DFT results

ωB97M-V//ωB97X-D3(BJ) run on gaseous CoCp(CO)(CNMe), name: carbonyl(cyclopentadienyl)(methyl isocyanide)cobalt (remark: not checked against measurements; the double hybrid and the other functionals disagree; spin-contaminated) finished: adiabatic electron affinity = 0.20 eV